Within r2SCAN with HSE06 band edges, interstitial Fe in ferroelectric LiNbO3 [R3c, no. 161] (remark: a lower state may be missing; less sure for a partly filled d or f shell; a charge may not be stable; an unsure finite-size correction; the carriers may be the host's own; the host's gap is unsure; the guest may have taken a host atom's site) is found to have a charge-state transition level (6+/5+) referenced to the VBM of 0.16 eV and a charge-state transition level (6+/5+) under the CBM of 4.87 eV.
One impact of a neutral 75 eV Ar atom on adsorbate-free Ru(0001) (perpendicular incidence, nominal impact point 0.1 Å from the topmost Ru, incidence axis 0.10 Å from Ru in the top layer and 1.48 Å from Ru 2.0 Å below that layer, Ts = 0 K) was studied in r2SCAN molecular dynamics (remark: one trajectory, not a mean), where its total kinetic energy of the atoms remaining at the end of the 564 fs trajectory equals 7.52 eV, its increase in potential energy at the end of the 564 fs run equals 17.10 eV and its energy transferred to the surrounding solid, modelled by damping, over the full 564 fs trajectory equals 32.47 eV.
Within rev-vdW-DF2, an ordered monolayer of the phosphonic acid C18H39O3P (R-PO(OH)2 → RPO3* + H2, R = octadecyl) on adsorbate-free Ni(111) surface (coverage 3.85 molecules nm⁻², 1 per surface cell) is found to have a number of gauche dihedrals in the tail chains of 0 per cell, a mean number of adsorbate–substrate bonds of 3 per molecule and a mean bond length between adsorbate O and surface Ni of 1.90 Å.
An O atom (neighbours Ga at 2.01 Å (which has 5 O), In at 2.14 Å (5 O), In at 2.15 Å (6 O), In at 2.37 Å (6 O)) in amorphous In-Ga oxide (In:Ga = 2:1) (defect-free, quenched sample 4, 1 eV broadening, energy scale calibrated to ZnO's measured peak) was studied in r2SCAN with a full core hole (remark: such values missed their lab check; a learned potential made the glass), where its O K-edge onset energy (σ = 0.25 Mb) equals 531.85 eV, its centroid energy of the O K-edge absorption spectrum between 528 and 548 eV equals 538.58 eV, its O K-edge NEXAFS peak position (1st of 3) equals 533.3 eV, its energy of the 2nd of 3 maxima in the oxygen K-edge X-ray absorption spectrum equals 537.4 eV and its O K-edge XANES peak position (peak 3 of 3) equals 540.6 eV.
Within DD-r2SCAN, interstitial N in cubic C [Fd-3m, no. 227] (M_tot = 0 μ_B at q = +1, M_tot = 1 μ_B at q = 0) is found to have a charge-state transition level (+/0) referenced to the VBM of 0.73 eV and a charge-state transition level (+/0) under the CBM of 4.86 eV.
An O atom (neighbours Ga at 1.85 Å (which has 4 O), Ga at 2.01 Å (5 O), In at 2.04 Å (6 O)) in amorphous In-Ga-Zn oxide (In:Ga:Zn = 1:4:1) (defect-free, quenched sample 7, 1 eV broadening, energy scale calibrated to ZnO's measured peak) was studied in r2SCAN with half a core hole (remark: not checked against measurements; a learned potential made the glass), where its peak absorption cross section at the oxygen K edge (1st peak out of 2) equals 0.92 Mb and its peak absorption cross section at the oxygen K edge (2nd peak out of 2) equals 1.07 Mb.
Within transition-state theory on RPBE with PBEsol's prefactor, the W monomer on Mo(110) with a quarter of the first-layer atoms replaced by Cr (remark: not checked against measurements; the added element's arrangement is assumed) is found to have a k_hop per path along the easiest direction (T = 25 °C) of 3.4e-07 s⁻¹, a k_hop per path along the easiest direction (T = 100 °C) of 0.0020 s⁻¹, a k_hop per path along the easiest direction (T = 250 °C) of 38 s⁻¹ and a k_hop per path along the easiest direction (T = 400 °C) of 8900 s⁻¹.
the elementary step SiH2Cl2* → SiHCl2* + H* on NiSi(111) (Ni/Si termination, PF3 precoverage 2.6 nm⁻²) (surface cell area 1.16 nm²) was studied in harmonic transition-state theory on optB88-vdW//rev-vdW-DF2 (remark: the same calculation in rev-vdW-DF2 missed its lab check on clean surfaces' barriers; the barrier may be too high, as the path starts above the reactants' lowest state; the layer rearranges into a higher form than its reference, and a lower one may exist), where its log10 of the forward rate coefficient in s⁻¹ at 200 °C equals 4.2, its log10 of the forward rate coefficient in s⁻¹ at 300 °C equals 5.6, its log10 of the forward rate coefficient in s⁻¹ at 400 °C equals 6.6, its log10 of the site-normalized backward rate constant in s⁻¹ at unit coverages, 300 °C equals -4.7 and its log10 of the reactive sticking coefficient at 300 °C, neglecting site blocking by the layer equals -6.6.
Within r2SCAN, the H–S complex (H(i)–S(O)) in baddeleyite-type HfO2 (O sublattice position coordinated by 3 Hf atoms, mean separation 2.08 Å, total spin magnetization 1 μB (charge state +2), 0 μB (charge state +1)) (remark: it has rearranged away from the named sites; one charge is never the lowest (negative U); such energies were too low in their lab check) is found to have a vertical luminescence energy for conduction-band electron capture, initial defect charge +2 of 2.65 eV.
Within PBEsol on r2SCAN geometries, amorphous ZrB2 with one Zr atom replaced by Si (mean across local environments, one per site) (remark: not checked against measurements; a learned potential made the glass; some hops differ from the host atom's; only 2 sites gave a value; sites were chosen for an easy hop of the host's atom) is found to have a relative activation energy for vacancy hopping vs Zr (barrier difference less binding) of -0.73 eV.
Within r2SCAN on HSE06 geometries, Ru on Ti's site in tetragonal SrTiO3 [I4/mcm] (charge +2, spin 1, about C1 symmetry, nucleus: O with 1 Ti at 1.96 Å, 1 Ru at 1.97 Å and 2 Sr at 2.72 to 2.76 Å, 1.97 Å from the atom with the most spin) (remark: some of the distortion may be the host's own) is found to have an eQV_zz/h at the ¹⁷O nucleus of -4.08 MHz and a net unpaired spin inside the atomic Voronoi polyhedron of 0.093 electrons.
An O atom (neighbours Zn at 1.90 Å (which has 4 O), Zn at 1.90 Å (4 O), Zn at 2.00 Å (4 O), Zn at 2.05 Å (4 O)) in amorphous In-Ga-Zn oxide (In:Ga:Zn = 5:1:6) (defect-free, quenched sample 6) was studied in r2SCAN ΔSCF (remark: not checked against measurements; a learned potential made the glass), where its O 1s chemical shift in binding energy, referenced to the average of all O sites in the defect-free film equals 0.08 eV.
Within harmonic transition-state theory on r2SCAN+rVV10//rev-vdW-DF2, dissociation of adsorbed Al(N(CH3)2)F2 into adsorbed AlF2 and adsorbed N(CH3)2 on Al-terminated D023-ZrAl3(110) (remark: the same calculation in rev-vdW-DF2 missed its lab check on barriers) is found to have a log10 of the forward rate coefficient in s⁻¹ at 200 °C of 3.7, a log10 of the forward rate coefficient in s⁻¹ at 300 °C of 5.4, a log10 of the forward rate coefficient in s⁻¹ at 400 °C of 6.7, a log10 of the site-normalized backward rate constant in s⁻¹ at unit coverages, 300 °C of 6.1 and a log10 of the reactive sticking coefficient at 300 °C of 0.0.
Within r2SCAN-D4//ωB97X-D3(BJ), the gas-phase ligand exchange InH2(CH3) + BH3 → InH3 + BH2CH3 (remark: not checked against measurements) is found to have an enthalpy of reaction at 298 K of -39.8 kJ/mol.
Within r2SCAN ΔSCF on HSE06 geometries, a Ge atom (bonded to 1 F at 1.82 Å and 3 Ge at 2.42 to 2.58 Å; bonded to the added F; 0.8 Å into the Ge from the interface) at a Ge dangling bond (backed by three Ge) with added F (charge 0; at the interface) in a stack of HfO2 film on the Ge(001) substrate (remark: atoms' shifts narrowly missed their lab check; one small model of the interface) is found to have a binding-energy shift of the Ge 2p photoemission line from its mean position in the defect-free Ge interior of 0.75 eV.
Within CCSD(T)//ωB97X-D3(BJ), the gas-phase silylation InF3 + Si2Cl6 → In(SiCl3)F2 + SiCl3F (remark: not checked against measurements) is found to have an enthalpy of reaction at 298 K of -145.9 kJ/mol.
Within RPBE//rev-vdW-DF2, the elementary step AlH3Cl* → AlH3* + Cl* on the Al/Cu-terminated θ-CuAl2(101) surface (remark: this method puts whole depositions too far uphill) is found to have a reaction energy at infinite separation of the adsorbed species of -0.20 eV.
Within RPBE at r2SCAN's lattice, interstitial H in Cu2O [Pn-3m] (charge 0, D2d symmetry) is found to have an interatomic distance d_H–Cu from the defect H, averaged over 4 adjacent Cu atoms of 1.835 Å.
Within HISS, F substituting for N near the Si3N4/GaN interfaces on both polar faces (at a depth of 1.2 Å in GaN, measured from interface 1 between its Ga face (0001) and Si3N4) (remark: one site in one model; the same calculation in HSE06 missed its lab check) is found to have an Et − Ev (+2/0), GaN of 3.09 eV.
Within DD-r2SCAN, the vacancy–Al complex (Va(N)–Al(Ga)) in GaN (M_tot = 0 μ_B at q = +3, M_tot = 1 μ_B at q = +2) (remark: one charge is never the lowest (negative U); the pair isn't bound at some charges; from an extrapolated curve; such barriers missed their lab check, and real ones can be far lower) is found to have a classical barrier for electron capture at charge state +3 (configuration-coordinate diagram) of 1.15 eV.
Ga on Hf's site next to Si on Hf's site in HfZrO4 [Pc] (polar orthorhombic phase, Hf and Zr in alternate (001) planes, charge 0, spin 1/2, about C1 symmetry, nucleus: Zr with 7 O at 2.01 to 2.39 Å, 2.39 Å from the atom with the most spin) was studied in PBEsol on HSE06 geometries (remark: a lower, rearranged state exists; the isotropic part lacks core polarization), where its axial hyperfine parameter b of ⁹¹Zr (defined by A∥ = a + 2b) equals -0.42 MHz.
one Sn adatom on adsorbate-free wurtzite ZnO(10-10) was studied in r2SCAN+rVV10, where its adatom–O bond length (shortest) at the lowest-barrier diffusion transition state equals 2.17 Å, its hTS of the easiest hop (zero at the clean surface's outermost atom) equals 1.68 Å, its Bader charge at the transition state of the lowest-barrier hop equals 0.78 e and its unsigned Hirshfeld spin moment of the adatom in the transition state for the easiest hop equals 0.44 μ_B.
monoclinic P21/c ZrO2 co-doped with La (9.38%) and V (9.38%) on the cation sublattice (stress-free, Zr26La3V3O64 SQS supercell, one configuration) was studied in r2SCAN (remark: not checked against measurements), where its one third of the trace of the optical dielectric tensor equals 5.05.
Within LAK on r2SCAN geometries, an O atom (neighbours Zn at 2.02 Å (which has 4 O), Zn at 2.05 Å (4 O), Zn at 2.07 Å (5 O), In at 2.11 Å (5 O); 2.41 Å from the defect) at an O vacancy with one H 4.0 Å away (charge 0; as H on metal; the missing O was bonded to 2 In and 2 Zn; the metals nearest to the vacant site are Ga at 1.8 Å, In at 2.0 Å, Zn at 2.1 Å, Zn at 2.8 Å and Zn at 3.3 Å) in amorphous oxide with a metal composition of In:Ga:Zn = 1:1:2 (remark: a learned potential made the glass; this form is never the stable one in HSE06) is found to have a s-projected atomic spin population (PAW sphere) of 0.003 electrons and a p spin population ρp inside the atom's PAW sphere of 0.050 electrons.